## Ge3As4 in I-43d, on the lattice of Zr3As4
r²SCAN results
mean Ge-site bond distance (CN = 8): 2.896 angstrom